crystal & symmetry & method & main peak of electron energy loss by TDDFT [eV] \\
\hline
Be26 Th1 U1 & #209 & time-dependent r²SCAN & 18.1 \\
B2 RhBe & - & time-dependent LDA & 25.8 \\
OsIr4PtBe4 & P4/mmm & time-dependent r²SCAN & 29.0 \\
Be5CN2 & I-4m2 & time-dependent LDA & 22.6 \\
B3 Re2 & #194 & time-dependent LDA & 28.0 \\
C1 Nb2 P1 & #194 & time-dependent LDA & 22.4 \\
MnP-type iridium monosilicide & #62 & time-dependent r²SCAN & 24.1 \\
Mg3Al2O6 & C2/m & time-dependent LDA & 23.9 \\